First-principles data

DFT-PBEsol predicts that Hg$_{4}$ZnSeTe$_{4}$ in R3m has a formation energy of -0.19 eV/atom.
DFT-PBEsol gives Nb2C in Pnma a formation energy of -0.58 eV/atom. Measurements on Nb2C (α, orthorhombic) find a formation enthalpy of -191.5 kJ/mol.
optB88-vdW predicts that ZrTiSi$_{4}$ in F222 (remark: doubtful: it includes the strain energy of another functional's geometry) has a formation energy of -0.39 eV/atom.
DFT-PBEsol gives Ru$_{3}$Pt in Pm$\bar{3}$m a formation energy of 0.06 eV/atom.
DFT-PBEsol predicts that GeFe2O4 in Fd-3m has a formation energy of -1.33 eV/atom.
DFT-PBEsol predicts that Cd10SeSTe8 in Pm, no. 6 has a formation energy of -0.40 eV/atom.
DFT-PBE gives Si3C2Ge in I-4m2 (remark: doubtful: it includes the strain energy of another functional's geometry) a formation energy of 0.18 eV/atom.
optB88-vdW predicts that Ga$_{3}$AlN$_{2}$P$_{2}$ in P3m1 has a formation energy of -0.54 eV/atom.
PET-OMat-S (machine-learned potential) predicts that TiVSi$_{4}$ in P2$_{1}$/m has a formation energy of -0.43 eV/atom.
revTPSS gives In4Ga4AsP7 in Pm (remark: doubtful: it includes the strain energy of another functional's geometry) a formation energy of -0.24 eV/atom.
MACE-MPA-0 (machine-learned potential) gives TiSiC$_{2}$ in P6$_{3}$mc a formation energy of -0.07 eV/atom.
DFT-PBEsol gives AlIn2GaAsP3 in Cm a formation energy of -0.31 eV/atom.
DFT-r2SCAN gives K$_{2}$Ag$_{2}$SiGeO$_{6}$ in C2 a formation energy of -1.68 eV/atom.
rev-vdW-DF2 gives α-PbO in P4/nmm a formation energy of -1.24 eV/atom. Experimentally, it has a formation enthalpy of -51.5 kcal/mol, or -1.12 eV/atom (litharge, 298 K).
DFT-PBE predicts that a 2D form of HfSe$_{2}$ in P6$_{3}$/mmc (1 ML) (remark: doubtful: it includes the strain energy of another functional's geometry) has a formation energy of -1.17 eV/atom.
DFT (LDA) predicts that 3R-NbS$_{2}$ (remark: doubtful: it includes the strain energy of another functional's geometry) has a formation energy of -1.24 eV/atom. Experimentally, NbS2 (phase not stated) has a formation enthalpy of -356 kJ/mol (298.15 K).